Within RPBE, an O vacancy close to the SiO<sub>2</sub>/GaN interface for the two polar orientations of GaN (6.1 Å into the amorphous SiO2 from interface 1, the Ga face, (0001), of GaN against SiO2, total charge 0, reaction: Si-Si + a free H atom → Si• + H-Si, or a bridge of H) (remark: one path at one site in one model; not checked against measurements) is found to have an energy of the final state relative to the neutral site alone and a free H atom of -1.44 eV.